am-InGaZnO<sub>4</sub>, O atom (neighbours Zn at 2.00 Å (which has 4 O), In at 2.15 Å (6 O), In at 2.16 Å (6 O), In at 2.20 Å (6 O)), defect-free, melt-quenched sample 2 by r2SCAN meta-GGA (remark: not checked against measurements; a learned potential made the glass) → O 1s binding energy shift in the initial-state approximation, relative to the O mean in the pristine film -0.29 eV